In$_2$Al$_3$PAs$_4$ (P1), neutral point defect As$_{\mathrm{i}}$, 30-atom cell / r2SCAN (remark: doubtful) / total spin moment m$_s$ of the cell: 0.500 μB / max. atomic spin moment m$_s$: 0.098 μB
scheelite-type scandium orthovanadate (I4$_1$/a), point defect Nb$_{\mathrm{Sc}}$, 1 in 8 / r2SCAN / total spin moment m$_s$ of the cell: 2 μB / max. atomic spin moment m$_s$: 0.743 μB
indium gallium zinc oxide (R3m), point defect Fe$_{\mathrm{Ga}}$, 1 in 7 / AM05 / total spin moment m$_s$ of the cell: 5 μB / max. atomic spin moment m$_s$: 3.909 μB
HgNO3I (Pnma), neutral Cu interstitial, 48-atom cell / r²SCAN+rVV10 (remark: doubtful: the cell isn't fully relaxed) / total spin moment m$_s$ of the cell: 1 μB / max. atomic spin moment m$_s$: 0.181 μB
ZnAl$_2$SnO$_6$ (R3), neutral point defect Zn$_{\mathrm{Al}}$ (site 2 of 2), 40-atom cell / r2SCAN / total spin moment m$_s$ of the cell: 1 μB / max. atomic spin moment m$_s$: 0.105 μB
Ruddlesden–Popper Sr3Ti2O7 (I4/mmm), Br substituting for O (site 2 of 3), 1 in 14 / r²SCAN-L (remark: doubtful) / total spin moment m$_s$ of the cell: 0.254 μB / max. atomic spin moment m$_s$: 0.089 μB
In$_2$GaN$_3$ (P31m), neutral point defect V$_{\mathrm{In}}$ (site 2 of 2), 36-atom cell / PBEsol+SOC (remark: doubtful: the moment doesn't fit the electron count, so bands are partly filled on this k-mesh) / total spin moment m$_s$ of the cell: 2.856 μB / max. atomic spin moment m$_s$: 0.437 μB / largest magnitude of the atomic orbital moment μ$_L$: 0.000 μB
MgSe (P42/mnm), As substituting for Se, 1 in 16 / PBEsol / total spin moment m$_s$ of the cell: 1 μB / max. atomic spin moment m$_s$: 0.407 μB
HfPtS2Se2 (P-3m1), Br substituting for Se, 1 in 8 / r²SCANh (remark: doubtful) / total spin moment m$_s$ of the cell: 0.980 μB
CoI$_2$O$_6$ (P2$_1$), point defect N$_{\mathrm{O}}$ (site 1 of 6), 1 in 24 / MS0 / total spin moment m$_s$ of the cell: 13 μB / max. atomic spin moment m$_s$: 2.830 μB
K2CoV2O7 (P-421m), neutral O vacancy (next to 1 Co and 1 V), 24-atom cell / LDA+U / total spin moment m$_s$ of the cell: 6 μB / max. atomic spin moment m$_s$: 2.635 μB
Ga2AlN3 (Pm), Mg substituting for Al (site 2 of 2), 1 in 8 / LDA (remark: doubtful) / total spin moment m$_s$ of the cell: 0.290 μB / max. atomic spin moment m$_s$: 0.063 μB
Sr$_2$MnCu$_3$Ge$_4$ (C222), point defect Ta$_{\mathrm{Sr}}$, 1 in 6 / PBEsol (remark: doubtful) / total spin moment m$_s$ of the cell: 8.627 μB
zinc blende boron monophosphide (F-43m), point defect Fe$_{\mathrm{B}}$, 1 in 27 / PBEsol+SOC / total spin moment m$_s$ of the cell: 0.999 μB / max. atomic spin moment m$_s$: 0.640 μB / largest magnitude of the atomic orbital moment μ$_L$: 0.004 μB
trizirconium tetranitride (R-3m), neutral point defect V$_{\mathrm{Zr}}$ (6-fold site), 28-atom cell / r²SCAN+rVV10 (remark: doubtful: the moment doesn't fit the electron count, so bands are partly filled on this k-mesh) / total spin moment m$_s$ of the cell: 3.143 μB / max. atomic spin moment m$_s$: 0.310 μB
Ti$_3$SiO$_8$ (Cm), neutral point defect V$_{\mathrm{Ti}}$ (5-fold site), 36-atom cell / vdW-DF-C09 / total spin moment m$_s$ of the cell: 4 μB / max. atomic spin moment m$_s$: 1.381 μB
Te$_4$O$_9$ (R-3), point defect Fe$_{\mathrm{Te}}$ (6-fold site), 1 in 8 / HLE17 / total spin moment m$_s$ of the cell: 4 μB / max. atomic spin moment m$_s$: 2.760 μB
RuAl2 (Fddd), Te substituting for Al, 1 in 32 / LDA (remark: doubtful) / total spin moment m$_s$ of the cell: 0.004 μB / max. atomic spin moment m$_s$: 0.000 μB
In$_4$Al$_2$As$_5$Sb (P3m1), neutral point defect In$_{\mathrm{As}}$ (site 1 of 5), 36-atom cell / vdW-DF2 / total spin moment m$_s$ of the cell: 0.000 μB / max. atomic spin moment m$_s$: 0.000 μB
trigonal NaSrRhF6 (P312), neutral O interstitial defect, 27-atom supercell / PBEsol / total spin moment m$_s$ of the cell: 2 μB / max. atomic spin moment m$_s$: 0.652 μB
Cs$_2$InF$_5$ (P4/mmm), neutral point defect V$_{\mathrm{In}}$, 32-atom cell / r2SCAN / total spin moment m$_s$ of the cell: 3 μB / max. atomic spin moment m$_s$: 0.694 μB
MgTiSiO$_5$ (P1), point defect Cu$_{\mathrm{Mg}}$ (site 2 of 2), 1 in 4 / vdW-DF-C09 / total spin moment m$_s$ of the cell: 1 μB / max. atomic spin moment m$_s$: 0.573 μB
lithium hexahydridoplatinate(IV) (Fm-3m), point defect In$_{\mathrm{Pt}}$, 1 in 8 / r²SCAN+D3(BJ) / total spin moment m$_s$ of the cell: 1 μB / max. atomic spin moment m$_s$: 0.120 μB
BZO (I4/mcm), point defect Si$_{\mathrm{O}}$ (4-fold site), 1 in 24 / WC / total spin moment m$_s$ of the cell: 2 μB / max. atomic spin moment m$_s$: 0.555 μB